DFT results

optB86b-vdW run on parallel bilayer of BN in Ab Ab stacking, in-plane lattice strained +1% along both axes, site letters run upward, cations lowercase and anions uppercase (remark: not checked against measurements; sensitive to the choice of valence shells) finished: energy relative to Ab Bc stacking = 28.60 meV per unit cell, interlayer distance between facing atomic planes = 3.556 Å